DFT results

Q: What does r²SCAN+rVV10 on rescaled rev-vdW-DF2 geometries give for inward diffusion of F at the Si-terminated tetragonal MoSi2(112) surface (the most weakly bound atom of an adsorbed layer of 4.8 F atoms/nm² (4 per cell), with the others left on the surface, from its most stable site on the surface to that up to 2.15 Å deep) (remark: not checked against measurements; the highest saddle may be that of a move along the surface; the saddle leads to a state with a displaced host atom)?
A: The overall barrier (without zero-point energy) is 5.07 eV.

Q: What does RPBE on rescaled rev-vdW-DF2 geometries give for Cl penetration into C49-TiSi2 through its Si-terminated (021) surface (axes a < c < b, 1.2 Cl atoms/nm², from its most stable site on the surface to that up to 2.37 Å deep) (remark: not checked against measurements; the real surface would probably be partly covered by its own adatoms; the saddle leads to a state with a displaced host atom)?
A: The overall barrier (without zero-point energy) is 6.66 eV.

Task: estimate the rev-vdW-DF2 result for outward diffusion of B at the Cu(110) surface (1.8 B atoms/nm², from its most stable site up to 2.15 Å deep to that on the surface) (remark: not checked against measurements; a host atom moved far off its site; the saddle leads to a state with a displaced host atom).
Answer: overall barrier (without zero-point energy) 0.24 eV, zero-point correction to the barrier -0.02 eV and rate prefactor (300 °C) 6e+12 s⁻¹

Task: estimate the r²SCAN+rVV10 on rescaled rev-vdW-DF2 geometries result for inward diffusion of N at the Al-terminated NiAl(100) surface (the most weakly bound atom of an adsorbed layer of 10.6 N atoms/nm² (7 per cell), with the others left on the surface, from its most stable site on the surface to that up to 2.15 Å deep) (remark: not checked against measurements).
Answer: overall barrier (without zero-point energy) 5.64 eV